* amorphous SiO2 with 4.1 OH per 100 Å² of surface, reaction C4H11O3Si* + H* → Si(nBu)(OH)3 at a full inhibitor layer of butyltrihydroxysilane (bound by Si(nBu)(OH)3 + H* → SiC4H11O2* + H2O; 2.8 per nm²), 1.45 nm² surface unit cell: transition-state theory on ωB97M-V//r2SCAN+rVV10 (remark: r2SCAN+rVV10 missed its lab check on layers' densities and losses; a higher saddle may lie on the way; one patch of a glass that a learned potential made; the saddle covers only part of the step; the slab has a lower form) Arrhenius Ea of the forward reaction at 250 °C 1.77 eV, decadic logarithm of the rate constant for the forward step in s⁻¹ at 250 °C -3.2, log10 of the rate constant of the reverse reaction in s⁻¹ at 250 °C 10.8